crystal	system	theory	remark	5-cell median of log₁₀ permeability at 25 °C in the dilute limit, with permeability in mol·m/(m²·s·Pa)	5-cell median of log₁₀ permeability at 200 °C in the dilute limit, with permeability in mol·m/(m²·s·Pa)	5-cell median of log₁₀ permeability at 400 °C in the dilute limit, with permeability in mol·m/(m²·s·Pa)	5-cell median of log₁₀ permeability at 900 °C in the dilute limit, with permeability in mol·m/(m²·s·Pa)
SiO2 with an amorphous structure	one triplet O2 molecule	transition-state theory on PBE0-D3(BJ) on r2SCAN+rVV10 geometries	not checked against measurements; a learned potential made the glass; the search can miss sites where the gas takes an electron or reacts; uncertain by an order of magnitude or more	-27.4	-22.9	-20.6	-18.1